First-principles data

Task: estimate the mBEEF result for TaNi5 (space group Cmmm, No. 65) ((001)-plane biaxial strain: -2.25%, cell clamped out of plane).
Answer: calculated Eg 0.0 eV

Task: estimate the PBEsol result for ordered Sn0.2Si0.8 (space group Imma, No. 74).
Answer: polycrystalline transverse sound velocity 3.335 km s⁻¹ and ΘD (elastic) 393.0 K

Task: estimate the PBEsol result for AgAsSnS4 (space group Imma).
Answer: G_VRH 21.05 GPa, Young's modulus (Voigt–Reuss–Hill average) 57.54 GPa, Poisson's ratio (Hill) 0.367, aggregate compressional wave velocity VP 4.601 km s⁻¹ and polycrystalline transverse sound velocity 2.109 km s⁻¹

Task: estimate the PBEsol result for InGaSc4N6 (space group Cm, No. 8).
Answer: hole effective mass (harmonic mean over directions) 0.485 m0, G_VRH 57.83 GPa, Young's modulus (Voigt–Reuss–Hill average) 155.0 GPa, Poisson's ratio (Hill) 0.340 and aggregate compressional wave velocity VP 7.080 km s⁻¹

Task: estimate the HSE06 result for PbSi4C5 (space group Imm2).
Answer: calculated Eg 1.6 eV

Task: estimate the HSE06+BSE result for SiCl4 (tetrachlorosilane) (space group I-42m, No. 121) (keeping the SiBr4 lattice).
Answer: binding energy of the lowest Q = 0 exciton 3.183 eV, lowest bright exciton energy 5.149 eV and refractive index at λ = 589 nm from the Bethe–Salpeter equation 1.579

Q: What does r²SCAN give for ScPtPd2 (space group P4/mmm, No. 123) (at p = 5 GPa)?
A: The DOS near EF (about ±0.2 eV) is 0.662 states/eV per atom and the ⟨vF⟩ is 3.975 10⁵ m/s.

Task: estimate the PBEsol result for BaMgInSn2 (space group I-4m2).
Answer: volume per atom 29 Å³ per atom